DFT results

Crystal  System  Functional  Remark  Result
InCl3/α-cristobalite SiO2(101), single-silanol density 4.9 nm⁻²  coverage 0.61 per nm², intact  r2SCAN+rVV10  -  adsorption-induced deformation energy of the surface 0.28 eV; E_def(adsorbate) 0.16 eV; interaction term of the adsorption energy, with adsorbate and surface in their deformed geometries -1.77 eV; ΔE_c,nl on adsorption (nonlocal dispersion term) -0.25 eV; adsorption ΔZPE 0.02 eV; maximum harmonic frequency of the adsorbate 378 cm-1
SiMe3(OH) adsorbed on bare α-Al2O3(0001)  coverage 0.73 per nm², intact  r2SCAN+rVV10  at best metastable, as a reacted form is lower in r2SCAN+rVV10  adsorption-induced deformation energy of the surface 0.31 eV; E_def(adsorbate) 0.12 eV; interaction term of the adsorption energy, with adsorbate and surface in their deformed geometries -2.32 eV; ΔE_c,nl on adsorption (nonlocal dispersion term) -0.33 eV
AlCl3 on Si(111) whose top Si atoms each carry one CH3  coverage 0.87 per nm², intact  r2SCAN+rVV10  -  adsorption-induced deformation energy of the surface 0.10 eV; E_def(adsorbate) 0.27 eV; interaction term of the adsorption energy, with adsorbate and surface in their deformed geometries -0.97 eV; ΔE_c,nl on adsorption (nonlocal dispersion term) -0.28 eV; adsorption ΔZPE 0.02 eV; maximum harmonic frequency of the adsorbate 577 cm-1
Si(OEt)4 adsorbed on Ge(100)-(2×1), with one Cl on each dimer atom  coverage 0.78 per nm², intact  r2SCAN+rVV10  -  adsorption-induced deformation energy of the surface 0.00 eV; E_def(adsorbate) 0.03 eV; interaction term of the adsorption energy, with adsorbate and surface in their deformed geometries -0.60 eV; ΔE_c,nl on adsorption (nonlocal dispersion term) -0.41 eV
SiH2 adsorbed on the fluorinated m-HfO2(-111) surface with a surface F density of 18.3 nm⁻²  coverage 0.76 per nm², intact  r2SCAN+rVV10  the surface is metastable, as it has a lower form; a bond of the surface opens  adsorption-induced deformation energy of the surface 7.08 eV; E_def(adsorbate) 0.53 eV; interaction term of the adsorption energy, with adsorbate and surface in their deformed geometries -8.92 eV; ΔE_c,nl on adsorption (nonlocal dispersion term) -0.13 eV; adsorption ΔZPE 0.24 eV; maximum harmonic frequency of the adsorbate 2378 cm-1
Sn(NMe2)4 adsorbed on Ir(111), with a quarter layer of O in fcc hollows (2×2)  coverage 0.98 per nm², intact  r2SCAN+rVV10  partly dissociated, with a bond stretched by over 18%  adsorption-induced deformation energy of the surface 0.63 eV; E_def(adsorbate) 2.51 eV; interaction term of the adsorption energy, with adsorbate and surface in their deformed geometries -6.69 eV; ΔE_c,nl on adsorption (nonlocal dispersion term) -1.51 eV
C2H4 on clean TiN(100)  coverage 0.86 per nm², intact  r2SCAN+rVV10  -  adsorption-induced deformation energy of the surface 0.09 eV; E_def(adsorbate) 0.02 eV; interaction term of the adsorption energy, with adsorbate and surface in their deformed geometries -0.65 eV; ΔE_c,nl on adsorption (nonlocal dispersion term) -0.23 eV; adsorption ΔZPE 0.04 eV; maximum harmonic frequency of the adsorbate 3225 cm-1
CO on (2×1) Si0.5Ge0.5(100) with the dimer dangling bonds saturated by hydrogen, one H per dimer atom  coverage 0.82 per nm², intact  r2SCAN+rVV10  one random arrangement of the alloy; at best metastable, as a reacted form is lower in r2SCAN+rVV10  adsorption-induced deformation energy of the surface 0.00 eV; E_def(adsorbate) 0.00 eV; interaction term of the adsorption energy, with adsorbate and surface in their deformed geometries -0.16 eV; ΔE_c,nl on adsorption (nonlocal dispersion term) -0.11 eV; adsorption ΔZPE 0.02 eV; maximum harmonic frequency of the adsorbate 2180 cm-1
SiMe2(NMe2)2 adsorbed on bare monoclinic ZrO2(-111)  coverage 0.75 per nm², intact  r2SCAN+rVV10  -  adsorption-induced deformation energy of the surface 0.31 eV; E_def(adsorbate) 0.75 eV; interaction term of the adsorption energy, with adsorbate and surface in their deformed geometries -2.89 eV; ΔE_c,nl on adsorption (nonlocal dispersion term) -0.77 eV
HCOOH adsorbed on β-Si3N4(0001) with 6.0 OH and 6.0 NH per nm²  coverage 0.67 per nm², intact  r2SCAN+rVV10  the surface is metastable, as it has a lower form  adsorption-induced deformation energy of the surface 0.20 eV; E_def(adsorbate) 0.04 eV; interaction term of the adsorption energy, with adsorbate and surface in their deformed geometries -0.97 eV; ΔE_c,nl on adsorption (nonlocal dispersion term) -0.15 eV; adsorption ΔZPE 0.05 eV; maximum harmonic frequency of the adsorbate 3233 cm-1
PMe3 adsorbed on bare Cu(111)  coverage 1.14 per nm², intact  r2SCAN+rVV10  -  adsorption-induced deformation energy of the surface 0.05 eV; E_def(adsorbate) 0.05 eV; interaction term of the adsorption energy, with adsorbate and surface in their deformed geometries -1.86 eV; ΔE_c,nl on adsorption (nonlocal dispersion term) -0.45 eV
Hf(OiPr)4 adsorbed on Mo(110), with half a layer of O in threefold hollows (2×1)  coverage 0.55 per nm², intact  r2SCAN+rVV10  -  adsorption-induced deformation energy of the surface 0.65 eV; E_def(adsorbate) 2.19 eV; interaction term of the adsorption energy, with adsorbate and surface in their deformed geometries -6.07 eV; ΔE_c,nl on adsorption (nonlocal dispersion term) -1.51 eV